DFT results

GeSn8C (R3m, rhombohedral) by MACE-MPA-0 (machine-learned potential) → bulk elastic modulus 42 GPa